Computed values

formula	symmetry	method	ΔH_f [eV atom⁻¹]
Ca1 Cu1 O12 P4	C2/c, monoclinic	r²SCAN	-2.34
SrCaHf2Ta4O12	Pmm2	r2SCANh	-3.19